Calculations on ZnGeF6 (space group P-31c) with BEEF-vdW yield an electron effective mass of 0.52 electron masses.
With LDA, we obtain for RhSn4 (space group P3121) a density of states within about 0.4 eV of the Fermi level of 0.333 states/eV per atom.
With PBEsol, we obtain for Co2NiAl (space group Fm-3m) (+1.6% uniaxial strain along [111]) a density of states within about 0.2 eV of the Fermi level of 0.981 states/eV per atom, a mean Fermi velocity of 2.160 10⁵ m/s, a spin polarisation near the Fermi level of -50.94 %, a largest spin moment on one atom of 0.997 μB, a magnetocrystalline anisotropy (positive for an easy axis) of 0.004 meV/atom and a magnetocrystalline anisotropy per volume (positive for an easy axis) of 0.056 MJ/m³.
Calculations on Pb6SiO8 (space group F-43m) with PBEsol yield a calculated band gap of 2.10 eV.
With PBEsol, we obtain for hexagonal LiO (+1.5% uniaxial strain along [1-100]) (remark: doubtful) a hole mass (harmonic mean over directions) of 2.275 m_e.
With PBEsol, we obtain for Rb4HfTe4 (space group I-42m) a formation energy of -0.89 eV per atom.
Calculations on La6GePb2 (space group Amm2) with r2SCAN yield a volume of 32.8 Å³ per atom.
Calculations on K6Na6BiP3 (space group Cm) with r2SCAN yield a hole mass (harmonic mean over directions) of 0.451 m_e.
With HSE06, we obtain for Hg2Sn2S3Te (space group Cm) a calculated band gap of 0.00 eV.
With HSE06, we obtain for HfV3 (space group P4/nmm) a calculated band gap of 0.00 eV.
With SG4, we obtain for Zr2GeAs3 (space group P-4m2) a density of states within about 0.2 eV of the Fermi level of 0.321 states/eV per atom.
Calculations on CdSiP2 chalcopyrite (-1.6% uniaxial strain along [110]) with mTASK yield an electron effective mass of 0.34 electron masses.
With PBEsol+SOC, we obtain for MgSn2As2 (space group R-3m) a density of states within about 0.2 eV of the Fermi level of 0.271 states/eV per atom.
With r2SCAN, we obtain for PdTa2O6 (space group Cmmm) a volume of 12.0 Å³ per atom.
Calculations on Cs2BaPb2Te4 (space group C2/m) with PET-OMat-S (machine-learned potential) yield a formation energy of -0.94 eV per atom.
Calculations on YRh2B2C (space group I4/mmm) (at 10 GPa) with PBEsol (remark: without LO-TO splitting) yield a highest zone-center phonon of 1357 cm⁻¹.
With DD-RSH-CAM, we obtain for KYIn2Cl6 (space group R3) (remark: doubtful: the step to a band edge, which was taken from another method's bands, may not hold here) a calculated band gap of 5.82 eV.
Calculations on TiS (space group P63/mmc) with SevenNet-0 (machine-learned potential) yield a shear modulus (Hill average) of 75.77 GPa, a Young's modulus (Hill average) of 190.4 GPa, an elastic constant C11 of 177.9 GPa, an elastic constant C12 of 57.07 GPa, an elastic constant C13 of 127.6 GPa and an elastic constant C33 of 315.8 GPa.
Calculations on Ta2WO8 (space group Cm) with PET-OMat-S (machine-learned potential) yield a shear modulus (Hill average) of 68.33 GPa, a Young's modulus (Hill average) of 182.5 GPa, a Poisson's ratio (Hill average) of 0.335, a longitudinal speed of sound in a polycrystal of 6.260 km/s, a transverse speed of sound in a polycrystal of 3.117 km/s and an elastic Debye temperature of 427.4 K.
With HSE06, we obtain for CuGaTi2O6 (space group R3) (-2.4% biaxial strain in the (10-10) plane) a calculated smallest direct gap of 2.083 eV.
With PBEsol, we obtain for PtPd3P (space group C2/m) (+2% biaxial strain in the (001) plane, other dimensions held) a calculated band gap of 0.00 eV.
Calculations on NbMo3SSe7 (space group Pm) with optB88-vdW (remark: doubtful: it includes the strain energy of another functional's geometry) yield a formation energy of -0.78 eV per atom.
With MACE-MPA-0 (machine-learned potential), we obtain for ZrNi2In5 (space group I4/mmm) a bulk modulus of 88 GPa.
Calculations on Ti3Rh2In3 (space group P-62m) with r2SCAN yield a volume of 17.6 Å³ per atom.